First-principles data

Within r2SCAN meta-GGA, N_Si close to the SiO2–Si(001) interface (1.5 Å into the Si from interface 2, at a site bonded to 2 O + 2 Si) (remark: one site in one model; one charge is only metastable; includes a wider rearrangement of the stack; its rebonding leaves an atom further out short of a bond; the same calculation in HSE06 missed its lab check) is found to have a transition level above valence band of Si (+1/0) of -0.25 eV.

a vacant O site near the interface of the Hf0.5Zr0.5O2/SiO2 stack on the (001) face of Si (0.1 Å into the amorphous Hf0.5Zr0.5O2 from interface 2, the first interface of SiO2 with Hf0.5Zr0.5O2, at a site bonded to 1 Si + 2 Zr) was studied in HSE06 hybrid DFT (remark: one site in one model; the defect moves or rebonds away from this site; includes a wider rearrangement of the stack; a lower state of another sort isn't counted; not converged with the cell's size; a lower structure may be missing; this method missed its lab check), where its transition level above valence band of Si (+2/0) equals 0.78 eV, its transition level below conduction band of Si (+2/0) equals 0.35 eV, its transition level above valence band of amorphous SiO2 (+2/0) equals 4.25 eV, its transition level below conduction band of amorphous SiO2 (+2/0) equals 3.22 eV, its transition level above valence band of amorphous Hf0.5Zr0.5O2 (+2/0) equals 3.89 eV and its transition level below conduction band of amorphous Hf0.5Zr0.5O2 (+2/0) equals 1.42 eV.

Within HISS, In on Si's site near the interface of HfO2 on Si(001) (3.0 Å into the Si from interface 1, the upper (001) face of Si against HfO2) (remark: one site in one model; the same calculation in HSE06 missed its lab check) is found to have a transition level above valence band of Si (+1/0) of 0.05 eV and a transition level above valence band of Si (0/-1) of 0.43 eV.

K interstitial near the Si(001) interface with Si4O5N2 (0.3 Å into the Si from interface 2, bonded to 1 H + 2 N + 6 O at charge +1, bonded to 1 H + 2 N + 2 O + 2 Si at charge -1) was studied in r2SCAN meta-GGA (remark: one site in one model; one charge is only metastable; includes a wider rearrangement of the stack; the same calculation in HSE06 missed its lab check), where its transition level above valence band of Si (0/-1) equals 0.84 eV.